| crystal | space group | case | functional | remark | CBM depth below vacuum [eV] | measured |
|---|---|---|---|---|---|---|
| α-tin monoxide | P4/nmm, #129 | free-standing 2D crystal, 3 layers thick | rev-vdW-DF2 | - | 3.82 | SnO (P4/nmm): electron affinity = 3.8 eV (printed film about 4 nm thick, UPS) |
| TiSnSe4 | P21/m | sheet, 1 layer | r2SCAN+rVV10 | - | 5.40 | - |
| GaIn<sub>3</sub>Te<sub>2</sub>Se<sub>2</sub> | C2, #5 | (100) facet, 4.1 Å thick layer | DFT-LDA | - | 4.13 | - |
| beta-vanadium pentoxide | - | free-standing 2D crystal, 1-layer | r²SCAN | - | 7.30 | V2O5 (Pmmn): electron affinity = 6.46 eV |
| BiSnSbS<sub>4</sub> | - | free-standing 2D crystal | GGA-PBE | doubtful | 5.19 | - |
| SiCO<sub>4</sub> | C222<sub>1</sub>, #20 | (110) facet, 4.4 Å thick layer | GGA-PBEsol | - | 2.32 | - |
| Li2TiO3 | Immm | (010) surface, 5.9 Å film | PBEsol+U | - | 3.42 | - |
| zirconium disulfide | - | S-site Se (SeS) in a sheet, 1 in every 24 substituted | GGA-PBEsol | - | 5.35 | - |
| monoclinic NaOH | P21/m | (010) surface, 11.8 Å film | HSE06@PBE | - | 1.31 | - |
| M'-yttrium tantalate | P2/c, #13 | (010) facet, 5.4 Å thick layer | HSE06@PBE | - | 2.26 | - |
| ZnMg<sub>2</sub>O<sub>3</sub> | Immm, #71 | (001) facet, 4.5 Å thick layer | HSE | - | 3.14 | - |
| SnPb<sub>2</sub>S<sub>3</sub> | P2<sub>1</sub>/m, #11 | (010) facet, 4.2 Å thick layer | HSE06@PBE | - | 3.04 | - |
| Ti2PBr | P-6m2 | (11-20) surface, 5.0 Å film | GGA-PBE | - | 4.16 | - |
| beta-RuP4 | P-1 | (001) surface, 11.7 Å film | r²SCAN | - | 4.70 | - |
| Hf2Zr3S10 | - | sheet | PBE0 | - | 4.69 | - |
| w-indium nitride | - | (11-20) facet, 7.2 Å thick layer | PBE+D3 | - | 4.84 | InN (P63mc): electron affinity = 5.8 eV (approximate) |